Computed values

crystal & symmetry & case & theory & remark & electron work function [eV] \\
\hline
Ru$_2$Co$_3$ & - & thin film exposing the (100) face, around 11 Å thick, {211} surface in the parent cubic setting, substitutional Fe on the outermost Ru sites & r2SCAN & doubtful & 4.5 \\
NbMo2Al8 & C2/m & (100) surface, 4.5 Å film & HSE12s & - & 4.1 \\
Ta2Mo3 & R-3m & (0001) surface, 18.5 Å film & r2SCAN+SOC & - & 3.8 \\
NbRh2Al3 & - & (110) film, about 8 Å thick (on the ordered crystal's own axes), with Cu for the outermost Al & HSE06 & - & 4.4 \\